DFT results

With Ziman's formula (on r²SCAN's electron-phonon coupling, with PBEsol's spin-orbit correction), we obtain for YTa2Ga4 (I4/mmm) a rise of the phonon-limited resistivity with temperature at 300 K in r2SCAN, with any correction for spin-orbit coupling of 0.356 % per K. Calculations on orthorhombic Hf$_2$NbIn (Cmcm) (spin-orbit: if heavy) with Ziman's formula (on r²SCAN's electron-phonon coupling, with PBEsol's spin-orbit correction) yield a rise of the phonon-limited resistivity with temperature at 300 K in r2SCAN, with any correction for spin-orbit coupling of 0.352 % per K. Calculations on tetragonal Ca$_5$Ni$_2$Sb (I4/mcm) with Ziman's formula (on r²SCAN's electron-phonon coupling, with PBEsol's spin-orbit correction) yield a rise of the phonon-limited resistivity with temperature at 300 K in r2SCAN, with any correction for spin-orbit coupling of 0.348 % per K. Calculations on Zr5AlPb3 (P63/mcm) with Ziman's formula (on r²SCAN's electron-phonon coupling, with PBEsol's spin-orbit correction) yield a rise of the phonon-limited resistivity with temperature at 300 K in r2SCAN, with any correction for spin-orbit coupling of 0.355 % per K. Calculations on orthorhombic Ta$_3$VRu$_2$ (Cmmm) with Ziman's formula (on r²SCAN's electron-phonon coupling, with PBEsol's spin-orbit correction) yield a rise of the phonon-limited resistivity with temperature at 300 K in r2SCAN, with any correction for spin-orbit coupling of 0.378 % per K. Calculations on PtZn2Ga (P63/mmc) with Ziman's formula (on r²SCAN's electron-phonon coupling, with PBEsol's spin-orbit correction) yield a rise of the phonon-limited resistivity with temperature at 300 K in r2SCAN, with any correction for spin-orbit coupling of 0.349 % per K. Calculations on orthorhombic Ta$_4$SnC$_2$ (Cmcm) with Ziman's formula (on r²SCAN's electron-phonon coupling, with PBEsol's spin-orbit correction) yield a rise of the phonon-limited resistivity with temperature at 300 K in r2SCAN, with any correction for spin-orbit coupling of 0.372 % per K. With Ziman's formula (on r²SCAN's electron-phonon coupling, with PBEsol's spin-orbit correction), we obtain for Zr5CuSb3 (P63/mcm) a rise of the phonon-limited resistivity with temperature at 300 K in r2SCAN, with any correction for spin-orbit coupling of 0.358 % per K. Calculations on tetragonal Sr$_3$Hg$_2$ (P4/mbm) with Ziman's formula (on r²SCAN's electron-phonon coupling, with PBEsol's spin-orbit correction) yield a rise of the phonon-limited resistivity with temperature at 300 K in r2SCAN, with any correction for spin-orbit coupling of 0.337 % per K. Calculations on orthorhombic SrIrIn$_4$ (Pmma) with Ziman's formula (on r²SCAN's electron-phonon coupling, with PBEsol's spin-orbit correction) yield a rise of the phonon-limited resistivity with temperature at 300 K in r2SCAN, with any correction for spin-orbit coupling of 0.345 % per K. Calculations on trigonal Ca$_2$Tl$_2$N (P-3m1) (spin-orbit: if heavy) with Ziman's formula (on r²SCAN's electron-phonon coupling, with PBEsol's spin-orbit correction) yield a rise of the phonon-limited resistivity with temperature at 300 K in r2SCAN, with any correction for spin-orbit coupling of 0.339 % per K. Calculations on Sc6Sb5Te (C2/m) with Ziman's formula (on r²SCAN's electron-phonon coupling, with PBEsol's spin-orbit correction) yield a rise of the phonon-limited resistivity with temperature at 300 K in r2SCAN, with any correction for spin-orbit coupling of 0.371 % per K.